Calculated properties

atomic Cl adsorbed on bare α-quartz SiO2(0001), closed by siloxane bridges, coverage 0.70 per nm² | r²SCAN+rVV10 | net charge of the adsorbed species by Bader partitioning -0.06 e | adsorption-induced vacuum level shift 0.16 eV | absolute Hirshfeld spin moment of the adsorbate 0.90 Bohr magnetons
CCCC adsorbed on the Ni/Si termination of NiSi(111) | rev-vdW-DF2 | net charge of the adsorbed species by Bader analysis -3.67 e | ΔΦ_ads at an area of 1.16 nm² per adsorbate 0.12 eV | maximum harmonic vibrational wavenumber of the adsorbate 1323 cm^-1
MeCHO adsorbed on TiN(111), with a full layer of O in the places of the next N, and H on one O in three, coverage 1.08 per nm², intact | r²SCAN+rVV10 (remark: an idealized termination) | net charge of the adsorbed species by Bader partitioning 0.01 e | ΔWF on adsorption -0.16 eV
GeMe4 adsorbed on bare Cu(111), molecularly adsorbed at 1.14 per nm² | r²SCAN+rVV10 | net charge of the adsorbed species by Bader partitioning -0.04 e | ΔWF on adsorption -0.46 eV
CHCCHCHCCHC on the (10-11) surface of ruthenium | rev-vdW-DF2 | net charge of the adsorbed species by Bader analysis -1.63 e | ΔΦ_ads at an area of 0.93 nm² per adsorbate -0.77 eV | maximum harmonic vibrational wavenumber of the adsorbate 3043 cm^-1
TaF5 adsorbed on the clean Si-Co-Si-terminated CoSi2(111) surface, molecularly adsorbed at 0.91 per nm² | r²SCAN+rVV10 (remark: partly dissociated, with a bond stretched by over 18%) | net charge of the adsorbed species by Bader partitioning -1.00 e | ΔWF on adsorption 0.13 eV
atomic P adsorbed on Mo/N-terminated β-Mo2N(001) | rev-vdW-DF2 | net charge of the adsorbed species by Bader analysis -0.74 e | ΔΦ_ads at an area of 1.08 nm² per adsorbate 0.28 eV | maximum harmonic vibrational wavenumber of the adsorbate 270 cm^-1
Rh(C2H4)F5 on the (111) surface of rhodium | rev-vdW-DF2 (remark: some starts fell apart, so it may be short-lived) | net charge of the adsorbed species by Bader analysis -1.13 e | ΔΦ_ads at an area of 1.01 nm² per adsorbate 0.75 eV | maximum harmonic vibrational wavenumber of the adsorbate 3157 cm^-1
Mo(cyclo[C(CHCH3)CHCHCHCHCH])* on Mo(110) | rev-vdW-DF2 | net charge of the adsorbed species by Bader analysis -1.39 e | ΔΦ_ads at an area of 1.12 nm² per adsorbate -1.11 eV | maximum harmonic vibrational wavenumber of the adsorbate 3071 cm^-1
CH2CNHC adsorbed on Co(0001) | rev-vdW-DF2 | net charge of the adsorbed species by Bader analysis -0.85 e | ΔΦ_ads at an area of 0.85 nm² per adsorbate -0.73 eV | maximum harmonic vibrational wavenumber of the adsorbate 3305 cm^-1
SiI4 adsorbed on a β-Si3N4(0001) surface terminated with 6.0 NH2 nm⁻² and 6.0 NH nm⁻², molecularly adsorbed at 0.67 per nm² | r²SCAN+rVV10 | net charge of the adsorbed species by Bader partitioning 0.01 e | adsorption-induced vacuum level shift 0.22 eV
COH adsorbed on Al-terminated γ-TiAl(110) | rev-vdW-DF2 | net charge of the adsorbed species by Bader analysis -1.98 e | ΔΦ_ads at an area of 1.37 nm² per adsorbate -0.12 eV | maximum harmonic vibrational wavenumber of the adsorbate 3451 cm^-1
SiHBr adsorbed on Si-terminated ZrSi2(021) (axes c < a < b) | rev-vdW-DF2 | net charge of the adsorbed species by Bader analysis -0.13 e | ΔΦ_ads at an area of 0.92 nm² per adsorbate 0.04 eV | maximum harmonic vibrational wavenumber of the adsorbate 2092 cm^-1
N2O/fluorinated α-Al2O3(0001) (15.3 bridging F nm⁻²), molecularly adsorbed at 0.73 per nm² | r²SCAN+rVV10 | net charge of the adsorbed species by Bader partitioning 0.00 e | adsorption-induced vacuum level shift -0.01 eV
atomic Ni adsorbed on Al/Ni-terminated NiAl(110) precovered with 12.8 Al per nm², 0.94 nm² cell | rev-vdW-DF2 | net charge of the adsorbed species by Bader analysis -1.39 e | adsorption-induced work function shift Δφ -0.07 eV | maximum harmonic vibrational wavenumber of the adsorbate 166 cm^-1
NH2N adsorbed on Ir(211) | rev-vdW-DF2 | net charge of the adsorbed species by Bader analysis -0.22 e | ΔΦ_ads at an area of 1.09 nm² per adsorbate -0.76 eV | maximum harmonic vibrational wavenumber of the adsorbate 3494 cm^-1
hydroxylated bixbyite Y2O3(111) (3.1 bridging OH per nm²) with adsorbed N2O, molecularly adsorbed at 0.52 per nm² | r²SCAN+rVV10 | net charge of the adsorbed species by Bader partitioning -0.04 e | adsorption-induced vacuum level shift -0.08 eV
H2O on hydroxylated h-La2O3(0001) (10.0 OH/nm²), molecularly adsorbed at 0.83 per nm² | r²SCAN+rVV10 (remark: one of several forms of this termination; the surface is metastable, as it has a lower form) | net charge of the adsorbed species by Bader partitioning -0.06 e | adsorption-induced vacuum level shift -0.06 eV
Ta(NH2)F2* on the N-terminated ε-TaN(10-11) surface | rev-vdW-DF2 | net charge of the adsorbed species by Bader analysis 0.15 e | ΔΦ_ads at an area of 1.12 nm² per adsorbate 0.14 eV | maximum harmonic vibrational wavenumber of the adsorbate 3442 cm^-1
HNMe2 adsorbed on bare RuAl(110), molecularly adsorbed at 1.00 per nm² | r²SCAN+rVV10 | net charge of the adsorbed species by Bader partitioning 0.08 e | ΔWF on adsorption -0.98 eV
acetylacetone (enol) adsorbed on Si(110), with one H on each top Si atom, coverage 0.80 per nm², intact | r²SCAN+rVV10 (remark: at best metastable, as a reacted form is lower in r2SCAN+rVV10) | net charge of the adsorbed species by Bader partitioning -0.01 e | adsorption-induced vacuum level shift -0.30 eV
SiH2I on Si-terminated NiSi2(111) | rev-vdW-DF2 | net charge of the adsorbed species by Bader analysis -0.03 e | ΔΦ_ads at an area of 1.15 nm² per adsorbate 0.06 eV | maximum harmonic vibrational wavenumber of the adsorbate 2144 cm^-1
SiCl adsorbed on the Co/Si termination of CoSi(100) | rev-vdW-DF2 | net charge of the adsorbed species by Bader analysis -0.13 e | ΔΦ_ads at an area of 1.17 nm² per adsorbate 0.26 eV | maximum harmonic vibrational wavenumber of the adsorbate 259 cm^-1
CH2C(CH)CH2 on Si-terminated tetragonal MoSi2(112) | rev-vdW-DF2 | net charge of the adsorbed species by Bader analysis -1.79 e | ΔΦ_ads at an area of 1.24 nm² per adsorbate -0.29 eV | maximum harmonic vibrational wavenumber of the adsorbate 3061 cm^-1
AlH(CH3) adsorbed on Al-terminated θ-CuAl2(001) precovered with 15.7 Al per nm², surface cell area 1.46 nm² | rev-vdW-DF2 | net charge of the adsorbed species by Bader analysis -0.16 e | adsorption-induced work function shift Δφ 0.00 eV | maximum harmonic vibrational wavenumber of the adsorbate 3013 cm^-1
CO on amorphous Si2N2O with 1.7 NH2/nm², 3.4 OH/nm² and 3.4 NH/nm², molecularly adsorbed at 0.85 per nm² | r²SCAN+rVV10 (remark: one small patch, and a learned potential made the glass; the surface is metastable, as it has a lower form; at best metastable, as a reacted form is lower in r2SCAN+rVV10) | net charge of the adsorbed species by Bader partitioning -0.01 e | adsorption-induced vacuum level shift -0.01 eV
NO on clean Si0.5Ge0.5(100), p(2×2) reconstruction with asymmetric (buckled) dimers, molecularly adsorbed at 0.82 per nm² | r²SCAN+rVV10 (remark: one random arrangement of the alloy; at best metastable, as a reacted form is lower in r2SCAN+rVV10; a bond of the surface opens) | net charge of the adsorbed species by Bader partitioning -2.40 e | adsorption-induced vacuum level shift 0.04 eV | absolute Hirshfeld spin moment of the adsorbate 0.00 Bohr magnetons
N2O adsorbed on bare Ta(110), coverage 0.81 per nm², intact | r²SCAN+rVV10 (remark: at best metastable, as a reacted form is lower in r2SCAN+rVV10) | net charge of the adsorbed species by Bader partitioning -2.03 e | ΔWF on adsorption 0.08 eV
CH2NCH(ads) on IrSi(011) (b < a < c setting) with outermost Si layer | rev-vdW-DF2 | net charge of the adsorbed species by Bader analysis -0.69 e | ΔΦ_ads at an area of 1.57 nm² per adsorbate 0.03 eV | maximum harmonic vibrational wavenumber of the adsorbate 2969 cm^-1
NiOCp adsorbed on Ni(111) | rev-vdW-DF2 | net charge of the adsorbed species by Bader analysis -0.90 e | ΔΦ_ads at an area of 0.85 nm² per adsorbate -1.07 eV | maximum harmonic vibrational wavenumber of the adsorbate 3061 cm^-1
InCl3 adsorbed on hydroxylated anatase TiO2(001), with 4.7 terminal OH per nm², coverage 0.78 per nm², intact | r²SCAN+rVV10 (remark: the real surface's reconstruction is left out) | net charge of the adsorbed species by Bader partitioning -0.04 e | adsorption-induced vacuum level shift 0.48 eV
cyclo[CH(SiH2)CHCHCHCH] adsorbate on the Si-terminated (110) surface of Mo5Si3 | rev-vdW-DF2 | net charge of the adsorbed species by Bader analysis -1.23 e | ΔΦ_ads at an area of 1.01 nm² per adsorbate -0.58 eV | maximum harmonic vibrational wavenumber of the adsorbate 3094 cm^-1